{"formula": "BaMgAg2In2", "sg": "#12", "case": "rubidium atom occupying a barium lattice site, 1/4 substitution", "xc": "r²SCAN", "substitution energy E_sub [eV]": 1.2}